HSE06 run on Ag2MgS4Si in I-42m finished: lowest zone-center optical phonon frequency (negative if imaginary) = 54.73 cm-1